Calculated properties

- In-Ga-Zn oxide (amorphous, 1:3:6 metal atomic ratio), Zn atom (bonded to 4 O; 3.57 Å from the defect) at an O vacancy holding two H (charge 0; as two H on metals; the missing O was bonded to 1 Ga and 3 Zn; nearest metals Ga at 1.9 Å, Zn at 2.0 Å, Zn at 2.0 Å, Zn at 2.3 Å and Ga at 3.4 Å): r²SCAN (remark: such values missed their lab check; a learned potential made the glass) ⁶⁷Zn NMR quadrupolar coupling parameter C_Q -16.7 MHz, EFG asymmetry parameter η 0.84
- Ga-Zn-O in the amorphous phase (Ga:Zn at. ratio 1:2), Zn atom (bonded to 4 O at 1.91 to 2.04 Å), quenched structure 1, no defects: HSE06 on r2SCAN geometries (remark: such values missed their lab check; a learned potential made the glass) ⁶⁷Zn NMR quadrupolar coupling parameter C_Q 18.1 MHz
- amorphous In-Zn oxide (In:Zn = 1:2), Zn atom (bonded to 4 O at 1.96 to 2.00 Å) (the 3rd highest in coupling of 3 such), defect-free, quenched sample 1: r²SCAN (remark: such values missed their lab check; a learned potential made the glass) ⁶⁷Zn NMR quadrupolar coupling parameter C_Q 7.5 MHz, EFG asymmetry parameter η 0.66
- In-Zn-O in the amorphous phase (In:Zn at. ratio 1:1), Zn atom (bonded to 4 O at 1.90 to 2.01 Å), quenched structure 3, no defects: r²SCAN (remark: such values missed their lab check; a learned potential made the glass) ⁶⁷Zn NMR quadrupolar coupling parameter C_Q -15.9 MHz, EFG asymmetry parameter η 0.17
- In-Ga-Zn oxide (amorphous, 1:1:4 metal atomic ratio), Zn atom (bonded to 4 O; 2.42 Å from the defect) at interstitial H (charge -1; as a hydroxyl; nearest metals Zn at 2.2 Å, Zn at 2.4 Å, Zn at 2.4 Å, Ga at 2.6 Å and In at 2.9 Å): HSE06 on r2SCAN geometries (remark: such values missed their lab check; a learned potential made the glass; it may ionize in a larger cell; metals trap two of the electrons, and in HSE06 such forms are almost never as stable as charge +1) ⁶⁷Zn NMR quadrupolar coupling parameter C_Q 10.3 MHz
- low-density a-InGaZnO4 (ρ = 5.24 g/cm³), Zn atom (bonded to 3 O and 1 H; to 4 O without the defect; 2.02 Å from the defect) at an O vacancy holding two H (charge +2; as one H on metal and a hydroxyl; the missing O was bonded to 2 Ga and 1 Zn; nearest metals Ga at 1.8 Å, Zn at 2.0 Å, Ga at 2.7 Å, Zn at 3.1 Å and Zn at 3.6 Å): HSE06 on r2SCAN geometries (remark: such values missed their lab check; a learned potential made the glass) ⁶⁷Zn NMR quadrupolar coupling parameter C_Q 40.5 MHz
- In-Ga-Zn oxide (amorphous, 3:1:1 metal atomic ratio), Zn atom (bonded to 4 O and 1 H; to 5 O without the defect; 1.87 Å from the defect) at an O vacancy holding two H (charge 0; as two H on metals; the missing O was bonded to 1 In and 3 Zn; nearest metals Zn at 1.9 Å, Zn at 2.1 Å, In at 2.1 Å, Zn at 2.8 Å and Zn at 3.3 Å): LAK on r2SCAN geometries (remark: such values missed their lab check; a learned potential made the glass) ⁶⁷Zn NMR quadrupolar coupling parameter C_Q -21.8 MHz
- Ga-Zn-O in the amorphous phase (Ga:Zn at. ratio 1:5), Zn atom (bonded to 4 O; 2.93 Å from the defect) at interstitial H (charge +1; as a hydroxyl; nearest metals Zn at 2.3 Å, Zn at 2.4 Å, Zn at 2.5 Å, Zn at 2.7 Å and Zn at 2.7 Å): r²SCAN (remark: such values missed their lab check; a learned potential made the glass; includes a lasting rearrangement of the glass) ⁶⁷Zn NMR quadrupolar coupling parameter C_Q 19.8 MHz, EFG asymmetry parameter η 0.64
- amorphous In-Zn oxide (In:Zn = 1:5), Zn atom (bonded to 4 O; 4.00 Å from the defect) at an O vacancy holding two H (charge +2; as one H on metal and a hydroxyl; the missing O was bonded to 1 In and 3 Zn; nearest metals Zn at 1.9 Å, Zn at 2.2 Å, In at 2.3 Å, Zn at 2.8 Å and Zn at 3.1 Å): r²SCAN (remark: such values missed their lab check; a learned potential made the glass) ⁶⁷Zn NMR quadrupolar coupling parameter C_Q 12.6 MHz, EFG asymmetry parameter η 0.78
- amorphous In-Ga-Zn oxide (In:Ga:Zn = 5:1:6), Zn atom (neighbours O at 1.90, 1.91 and 1.95 Å; H at 1.69 Å; nearest metal Zn at 2.96 Å; 1.69 Å from the defect) at an O vacancy holding one H (charge +1; as H on metal; the missing O was bonded to 2 In and 2 Zn; nearest metals Zn at 1.9 Å, In at 2.0 Å, In at 2.2 Å, Zn at 2.4 Å and Zn at 3.0 Å): r²SCAN (remark: such values missed their lab check; a learned potential made the glass) ⁶⁷Zn NMR quadrupolar coupling parameter C_Q 17.1 MHz, EFG asymmetry parameter η 0.62
- amorphous In-Ga-Zn oxide (In:Ga:Zn = 4:2:3), Zn atom (bonded to 5 O; to 4 O without the defect; 2.46 Å from the defect) at interstitial H (charge -1; as a hydroxyl; nearest metals Ga at 2.3 Å, Zn at 2.5 Å, Zn at 2.5 Å, Zn at 2.5 Å and Ga at 2.6 Å): r²SCAN (remark: such values missed their lab check; a learned potential made the glass; it may ionize in a larger cell; metals trap two of the electrons, and in HSE06 such forms are almost never as stable as charge +1) ⁶⁷Zn NMR quadrupolar coupling parameter C_Q -14.3 MHz, EFG asymmetry parameter η 0.84
- In-Zn-O in the amorphous phase (In:Zn at. ratio 1:3), Zn atom (bonded to 4 O; 3.99 Å from the defect) at an O vacancy holding one H (charge -1; as H on metal; the missing O was bonded to 1 In and 3 Zn; nearest metals Zn at 1.5 Å, Zn at 2.0 Å, Zn at 2.1 Å, In at 2.1 Å and In at 3.5 Å): r²SCAN (remark: such values missed their lab check; a learned potential made the glass; it may ionize in a larger cell; metals trap two of the electrons, and in HSE06 such forms are almost never as stable as charge +1; the sign means little, as η is near 1) ⁶⁷Zn NMR quadrupolar coupling parameter C_Q 12.1 MHz, EFG asymmetry parameter η 0.98